Calculated properties

Crystal, Symmetry, Case, Theory, Result, measured
LaNi6Ge4, "P-6m2, #187", "(20-21) surface plane, ISPIN = 1", r2SCAN, surface energy 1.27 J/m², -
Tl4Sr3O5, "C2/m, #12", (100) surface plane, r2SCAN, ionization potential 5.12 eV, -
NbGe, P213, (210) surface, r2SCAN, surface energy 1.87 J/m², -
Sr2MgWO6, I4/m, (101) surface, r2SCAN+rVV10, surface energy 1.58 J/m², -
VTe3, "Cmcm, #63", (041) surface plane, r2SCAN+rVV10, work function 4.91 eV, -
cinnabar-type HgSe, "P3121, #152", -, r2SCAN, bulk modulus 16 GPa, HgSe (F-43m): bulk modulus 53.8 GPa
Y2AlSi2, Immm, -, r2SCAN, shear modulus 63 GPa; Young's modulus 154 GPa, -
Ca11LaYPd11F72, "P1, #1", -, HSE06, computed band gap 4.27 eV, -